Calculated properties

compound	symmetry	system	functional	remark	result
4H-SiC	P63mc	Mg on Si's site next to vanadium (V, which isn't a vacancy) on Si's site, 4H polytype, charge -1, Cs symmetry, local vibrational mode: the 2nd highest of 5, mostly of atoms other than the defect's Mg, in a phonon gap	PBEsol at r²SCAN's lattice	its lab check passed, but had no case like this; the structure may be metastable in r2SCAN	ω_harm 700 1/cm
hydroxylated α-cristobalite SiO₂(101) (single silanols, 4.9 OH/nm²)	-	gain peak (mostly the O-H stretch of OH bonded to C and Hf) in the infrared difference spectrum (after less before, reacting groups only, field normal to the surface, 20 cm-1 line width) of the step O-HfCl3* + glycol → O-HfCl2(OCH2CH2OH)* + HCl (earlier: HfCl4 binds at O-H and loses Cl as HCl), 1.6 nm² cell	r²SCAN+rVV10	such values missed their lab check in r2SCAN+rVV10; the product may have lower forms	harmonic vibrational wavenumber ν̃ 3759 1/cm
(0001) surface of β-Si₃N₄ bearing 6.0 NH₂ and 6.0 NH per square nanometer	-	band of the C-H stretch of CH3 bonded to N (mixed with the symmetric C-H stretch of CH3 bonded to N; the lower in wavenumber of 2 such; one mode per cell) at the reacting site before the step N-Hf(NH2)(NMe2)2* + NH3 → N-Hf(NH2)2(NMe2)* + HNMe2 (earlier: Hf(NMe2)4 binds at N-H and loses NMe2 as HNMe2, then NH3 replaces the grafted group's NMe2 with NH2, releasing HNMe2), 1.5 nm² cell	DFT-PBEsol	such values missed their lab check in r2SCAN+rVV10	harmonic vibrational wavenumber ν̃ 2821 1/cm
clean Ru(0001)	-	band of the antisymmetric C-H stretch of CH3 bonded to three Ru (6 modes per cell) at the reacting site after the step AlMe2* → AlMe* + Me* (earlier: AlMe3 monomer dissociates at its bond to Me), 1.0 nm² cell	DFT-PBEsol	such values missed their lab check in r2SCAN+rVV10; one Me had left the Al atom beforehand, which the equation doesn't show; the product may have lower forms	intensity-weighted average harmonic wavenumber 2710 1/cm